1. CrFe2Ni9 in P4/mmm, No. 123: LDA incompressibility 253 GPa
2. Pt8Ni in I4/mmm, No. 139: PET-OMat-S (machine-learned potential) incompressibility 227 GPa
3. La2AgSi in Fm-3m, No. 225: PET-OMAD-S (machine-learned potential) incompressibility 63 GPa
4. Pt2Pd3Ni3 in Pmmm, on the lattice of Fe2Pd3Ni3: SevenNet-l3i5 (machine-learned potential) incompressibility 291 GPa
5. CoNiP in P4/nmm, No. 129: r2SCAN incompressibility 230 GPa
6. Li2ZnSiS2Te2 in C2: PET-MAD-S 1.6 (machine-learned potential) incompressibility 39 GPa
7. IrPb in Cmcm, No. 63: r2SCAN incompressibility 144 GPa
8. Hg2Zn6S7Se in P3m1, No. 156: Stillinger-Weber (force field) incompressibility 84 GPa